Calculated properties

Calculations on C15 HfW2 in Fd-3m with r2SCAN meta-GGA yield a mass density of 16.61 g/cc, an energy of cohesion of 7.60 eV/atom and a density of states at the Fermi energy of 0.36 per eV per atom. Experimentally, HfW2 (Fd-3m) has a density of 17.03 g/cm³ (Cu2Mg type).
With RPBE, we obtain for the (001) surface of Co3Ga4 in I-4m2 an adsorption energy of atomic hydrogen at the GGA-RPBE level of -0.37 eV.
Calculations on Al3VO6 in P-1 with r²SCAN+U yield a cell volume per atom of 9 A^3/atom.
Calculations on a Ta11O2(22-1) slab in P1, No. 1 with r2SCAN meta-GGA yield a surface energy of 2.5 J/m2.
With r2SCAN meta-GGA, we obtain for ZrTiGeSi3 in Pmma a magnetization M of 0.0 μB/atom.
Calculations on LuCo in Pm-3m, No. 221 with r2SCAN meta-GGA yield a calculated VBM–CBM gap of 0.0 eV.
Calculations on Nb4Si2S8Cl3F3 in R3m, No. 160 with vdW-DF3-opt2 yield a cell volume per atom of 21 A^3/atom.
Calculations on BaAc7Sb5Te2Se in Pmmm with r²SCAN+rVV10 yield a mass density of 7.29 g/cc, an energy relative to the most stable decomposition products of 18 meV atom⁻¹, an energy of cohesion of 4.88 eV/atom and a density of states at the Fermi energy of 0.27 per eV per atom.
With r2SCAN meta-GGA, we obtain for a Nb2SiC(10-12) slab in P6_3/mmc, No. 194 a surface energy of 2.4 J/m2.
With r2SCAN meta-GGA, we obtain for the (111) surface of NiInSb in F-43m (slab: large) a hydrogen adsorption energy calculated with the r²SCAN functional of -0.01 eV, a DFT-r2SCAN CO adsorption energy of -0.99 eV and a r²SCAN adsorption energy difference ΔE_H − ΔE_CO of 0.98 eV.
With r2SCAN meta-GGA, we obtain for a TlAg47S24(110) slab in Amm2, No. 38 a surface energy of 0.4 J/m2.
Calculations on V_O× in Ni3Ta7O20 in Cmmm, No. 65 with r2SCAN meta-GGA yield a net moment change per monovacancy (ΔM_vac) of -0.03 μB.
With r2SCAN meta-GGA, we obtain for Ta4Co3Au2 in I4/mmm (remark: the magnetic order is undecided) a magnetization M of 0.6 μB/atom.
With r2SCAN meta-GGA, we obtain for the (201) surface of NaBiSe2 in P41212 a surface energy of 0.3 J/m2.
Calculations on Bi4Sb2Te3 in P-3m1 with r²SCAN+D4 yield a weighted surface energy of the Wulff shape of 0.31 J/m2, a fractional area of the dominant set of symmetry-equivalent faces on the Wulff polyhedron of 46 %, a flatness of the equilibrium crystal shape of 2.32, an elongation ratio of the Wulff shape of 1, an equilibrium crystal shape (ECS) sphericity Ψ of 0.79 and a formation energy E_f of 5 nm NPs of -0.050 eV/atom.
With DFT (PBEsol), we obtain for Pb2Sc9N6S2 in P-3m1, No. 164 an E_f of -1.8 eV/atom.
With r²SCAN+rVV10, we obtain for Rb2GeCl4 in P21212 a bulk modulus B0 of 16 GPa.
Calculations on Cs2NaGdH2F4 in P-3m1 with r²SCAN+U, at the ground state's structure yield an estimated depth of the Ce³⁺ 5d level below the conduction band edge of 0.87 eV.
Calculations on RaCd2As2 in P-3m1, No. 164 with r²SCAN+rVV10 yield a cell volume per atom of 28 A^3/atom.
With r2SCAN meta-GGA, we obtain for BaB4C2N2 in Cmce, No. 64 an E_f of -0.8 eV/atom.
Calculations on Y2Si3 in Immm, No. 71 with r²SCAN+rVV10 yield a mass density of 4.05 g/cc, an energy of cohesion of 5.22 eV/atom and a density of states at the Fermi energy of 0.401 per eV per atom.
With revTPSS, we obtain for Rh3Cu2Al4 in I4/mmm, No. 139 an E_f of -0.8 eV/atom.
Calculations on RbSc3Hf2N6 in P6_3/mmc, No. 194 with r2SCAN meta-GGA yield an E_f of -1.9 eV/atom.
Calculations on CeGdSb2 in R-3m, No. 166 with r2SCAN meta-GGA yield a mass density of 6.93 g/cc, an energy relative to the most stable decomposition products of 3 meV atom⁻¹, an energy of cohesion of 4.65 eV/atom and a density of states at the Fermi energy of 0.29 per eV per atom.